Cu$_{2}$Pd$_{2}$Sn (No. 12) by MS-B86bl -> ΔE$_{f}$ -0.29 eV atom⁻¹
PbSnSb2O8 (C2/m) by r2SCAN -> ΔE$_{f}$ -1.46 eV atom⁻¹
A15 SbTa$_{3}$ by r2SCAN -> ΔE$_{f}$ -0.15 eV atom⁻¹
BaLi$_{4}$P$_{2}$ (No. 166) by SCAN+rVV10 (remark: doubtful: the cell isn't fully relaxed) -> ΔE$_{f}$ -0.96 eV atom⁻¹
iron disilicide (FeSi$_{2}$) (No. 225) by SCAN -> ΔE$_{f}$ -0.08 eV atom⁻¹; vs experimental value: FeSi2 (beta-lebanite, Cmce): formation enthalpy -81.17 kJ/mol
Hf$_{3}$S$_{7}$SeV (No. 156) by rVV10 -> ΔE$_{f}$ -1.42 eV atom⁻¹
AlAs$_{5}$B$_{2}$Ga$_{2}$ (No. 1) by PBEsol -> ΔE$_{f}$ -0.08 eV atom⁻¹
Cs$_{3}$O$_{2}$PS$_{2}$ (No. 44) by PBEsol -> ΔE$_{f}$ -1.60 eV atom⁻¹
EuNiSi$_{3}$ (No. 107) by r2SCAN (remark: doubtful: it includes the strain energy of another functional's geometry) -> ΔE$_{f}$ -0.59 eV atom⁻¹
In3AlP2Sb2 (Cm) by PBEsol -> ΔE$_{f}$ -0.14 eV atom⁻¹
Hf$_{2}$MoN$_{5}$TiW (No. 44) by BEEF-vdW (remark: doubtful: it includes the strain energy of another functional's geometry) -> ΔE$_{f}$ -0.96 eV atom⁻¹
AuCu$_{2}$GaSe$_{4}$ (No. 121) by PBEsol -> ΔE$_{f}$ -0.22 eV atom⁻¹
Zr2V2S7Se (Cm) by r2SCAN -> ΔE$_{f}$ -1.33 eV atom⁻¹
Au$_{3}$Li$_{4}$Sb (No. 139) by PBEsol -> ΔE$_{f}$ -0.52 eV atom⁻¹
CrF$_{6}$Pb (No. 166) by PBEsol -> ΔE$_{f}$ -2.44 eV atom⁻¹
HfMg$_{8}$Mn$_{3}$ (No. 156) by MACE-MPA-0 (machine-learned potential) -> ΔE$_{f}$ 0.39 eV atom⁻¹
CuAlSnSe4 (I-4) by rVV10 -> ΔE$_{f}$ -0.49 eV atom⁻¹
ordered Ba$_{0.25}$Ca$_{0.75}$O (No. 65) by HSE06 (remark: doubtful: it includes the strain energy of another functional's geometry) -> ΔE$_{f}$ -2.82 eV atom⁻¹
Hg$_{2}$Pb$_{3}$S$_{3}$Te$_{2}$ (No. 119) by PBEsol -> ΔE$_{f}$ -0.16 eV atom⁻¹
Ba2IrHgN (P4/mmm) by PBEsol -> ΔE$_{f}$ -0.61 eV atom⁻¹
Ca$_{2}$CrO$_{4}$ (No. 139) by r2SCAN -> ΔE$_{f}$ -2.83 eV atom⁻¹
CoGaRuZr (No. 216) by r2SCAN -> ΔE$_{f}$ -0.52 eV atom⁻¹
Au$_{3}$Cd$_{4}$ (No. 71) by r2SCAN -> ΔE$_{f}$ -0.17 eV atom⁻¹
Ca$_{2}$NbO$_{6}$Sc (No. 123) by r2SCAN -> ΔE$_{f}$ -3.29 eV atom⁻¹
LiAlSiS4 (I-4) by r2SCAN -> ΔE$_{f}$ -1.18 eV atom⁻¹
Ti3Ge (Pm-3n) by SG4 -> ΔE$_{f}$ -0.50 eV atom⁻¹
HfLa$_{6}$Sc$_{2}$ (No. 12), C2/m configuration, 67% heteroatomic pairs by HSE06 (remark: doubtful: it includes the strain energy of another functional's geometry) -> ΔE$_{f}$ 0.17 eV atom⁻¹
CaFLiSe (No. 129) by HSE06 -> ΔE$_{f}$ -2.58 eV atom⁻¹
BaP$_{2}$Ta (No. 166) by HSE06 -> ΔE$_{f}$ -0.87 eV atom⁻¹
AgSnZr (No. 189) by PET-MAD-S 1.6 (machine-learned potential) -> ΔE$_{f}$ -0.22 eV atom⁻¹
La2Pd4Pt2Ga (C2/m) by vdW-DF3-opt2 (remark: doubtful: it includes the strain energy of another functional's geometry) -> ΔE$_{f}$ -0.86 eV atom⁻¹
CN$_{3}$Zr$_{4}$ (No. 65) by MS0 -> ΔE$_{f}$ -1.63 eV atom⁻¹